Calculated properties

crystal  system  theory  remark  result
NH₄⁺-assisted cleavage by F⁻ of the Si–O bond in a Si(OSiH₃)₂F-OSiH₃ cluster representing SiO₂ in water  3 additional explicit water molecules, 1 M preassociated etchant, alternative associative pathway, not the lowest path found  ωB97M-V/C-PCM//B3LYP-D4  this method missed its lab check  ΔG‡ at 25 °C (maximum rise in G from the reactants or any prior minimum) 76.1 kJ/mol
NH₃-promoted aqueous Si–F hydrolysis in Si(SiH₃)₃–F (a model cluster for Si after halogen etching)  3 additional explicit water molecules, 1 M etchant, associative mechanism  LC-ωPBE-D3(BJ)/SMD//B3LYP-D4  this method missed its lab check  ΔG‡ at 25 °C (maximum rise in G from the reactants or any prior minimum) 33.8 kJ/mol; log10 of the pseudo-first-order Eyring rate constant per bond in s⁻¹ at 25 °C and 1 mol/L etchant 6.9
Si–N bond cleavage in the silicon nitride cluster model Si(NHSiH₃)₂(OH)-NHSiH₃ by two HF molecules in aqueous solution  reactants plus 3 explicit H2O, preformed etchant complex conc. 1 M, associative mechanism  PBE0-D3(BJ)/SMD//B3LYP-D4  this method missed its lab check; ωB97M-V's Si-N barriers are far below those from measured etch rates  ΔG‡ at 25 °C (maximum rise in G from the reactants or any prior minimum) 49.8 kJ/mol; log10 of the pseudo-first-order Eyring rate constant per bond in s⁻¹ at 25 °C and 1 mol/L preassociated etchant 4.1
the aqueous oxidation of the Ge-Ge bond of GeH2(GeH3)-GeH3 (a cluster model of germanium) by H2O2 with HCl  3 further explicit waters, etchant at 1 mol/L, its parts already together, one-step oxidation  ωB97M-V/C-PCM//B3LYP-D4  this method missed its lab check; probably too high, as this functional overestimates saddles with a long O-O bond; ωB97M-V's barriers for Ge and SiGe are far above those from measured etch rates  ΔG‡ at 25 °C (maximum rise in G from the reactants or any prior minimum) 161.4 kJ/mol; log10 of the pseudo-first-order Eyring rate constant per bond in s⁻¹ at 25 °C and 1 mol/L preassociated etchant -15.5
F⁻-induced Si–N scission of Si(OSiH₃)(NH₂)₂-NHSiH₃ (SiON cluster model) in water  3 additional explicit water molecules, 1 M etchant, associative mechanism  ωB97M-V/SMD//B3LYP-D4  this method missed its lab check; ωB97M-V's Si-N barriers are far below those from measured etch rates  ΔG‡ at 25 °C (maximum rise in G from the reactants or any prior minimum) 75.7 kJ/mol; log10 of the pseudo-first-order Eyring rate constant per bond in s⁻¹ at 25 °C and 1 mol/L etchant -0.5; log10 of the dilute-limit bimolecular TST rate constant per bond in M⁻¹ s⁻¹ at 25 °C -0.5
the aqueous cleavage of the Ge-Ge bond of GeH(GeH3)(OH)-GeH3 (a cluster model of germanium) by HF2⁻  3 further explicit waters, etchant at 1 mol/L, an alternative to the lowest path found, associative path  PBE0-D3(BJ)/SMD//B3LYP-D4  this method missed its lab check; rough, as a constrained structure stands in for a saddle; ωB97M-V's barriers for Ge and SiGe are far above those from measured etch rates  ΔG‡ at 25 °C (maximum rise in G from the reactants or any prior minimum) 126.7 kJ/mol
NH₃-assisted hydrolysis of the Hf–O bond in the HfO₂ cluster model Hf(OH)₃-OHf(OH)₃ in aqueous solution  3 additional explicit water molecules, 1 M etchant, hydrolysis  LC-ωPBE-D3(BJ)/SMD//B3LYP-D4  this method missed its lab check; the metal has fewer neighbors than in many solids, so may react far more easily than its film; the metal may hold too few waters; ωB97M-V's barriers on metals are below measured ones; forms with a further bridge, which can be much lower, were left out  ΔG‡ at 25 °C (maximum rise in G from the reactants or any prior minimum) 58.8 kJ/mol; log10 of the pseudo-first-order Eyring rate constant per bond in s⁻¹ at 25 °C and 1 mol/L etchant 2.5
the aqueous cleavage of the Si-N bond of Si(NHSiH3)3-NH2 (a cluster model of silicon nitride) by F⁻  3 further explicit waters, etchant at 1 mol/L, associative path  LC-ωPBE-D3(BJ)/SMD//B3LYP-D4  this method missed its lab check; ωB97M-V's Si-N barriers are far below those from measured etch rates  ΔG‡ at 25 °C (maximum rise in G from the reactants or any prior minimum) 72.8 kJ/mol; log10 of the pseudo-first-order Eyring rate constant per bond in s⁻¹ at 25 °C and 1 mol/L etchant 0.0
aqueous cleavage of the Si-O bond of Si-OH at a corner of the cube Si8O12, whose other corners bear H (a cluster model of SiO2) by HF with H3O⁺  reactants plus 3 explicit H2O, preformed etchant complex conc. 1 M, associative mechanism  ωB97M-V/SMD//B3LYP-D4  this method missed its lab check  ΔG‡ at 25 °C (maximum rise in G from the reactants or any prior minimum) 71.4 kJ/mol; log10 of the pseudo-first-order Eyring rate constant per bond in s⁻¹ at 25 °C and 1 mol/L preassociated etchant 0.3
Ge–Si oxidation by H₂O₂(aq) in SiGe modeled as the GeH(GeH₃)(SiH₃)-SiH₃ cluster  1 M etchant plus 3 more explicit water molecules, one-step oxidation channel, not the lowest channel identified  ωB97M-V/SMD//B3LYP-D4  this method missed its lab check; ωB97M-V's barriers for Ge and SiGe are far above those from measured etch rates  ΔG‡ at 25 °C (maximum rise in G from the reactants or any prior minimum) 138.7 kJ/mol
aqueous cleavage of the Si-Si bond of SiH3-SiH3 (a cluster model of silicon) by HF with H3O⁺  3 additional explicit water molecules, 1 M preassociated etchant, direct pathway without adduct formation  LC-ωPBE-D3(BJ)/SMD//B3LYP-D4  this method missed its lab check  ΔG‡ at 25 °C (maximum rise in G from the reactants or any prior minimum) 147.2 kJ/mol; log10 of the pseudo-first-order Eyring rate constant per bond in s⁻¹ at 25 °C and 1 mol/L preassociated etchant -13.0
aqueous oxidation of the Si-Si bond of SiH2(OH)-Si(GeH3)3 (a cluster model of SiGe) by peracetic acid  pathway other than the lowest located, oxidation via two or more elementary steps, 3 additional waters treated explicitly, 1 molar etchant  r2SCAN-D4/SMD//B3LYP-D4  this method missed its lab check  ΔG‡ at 25 °C (maximum rise in G from the reactants or any prior minimum) 60.0 kJ/mol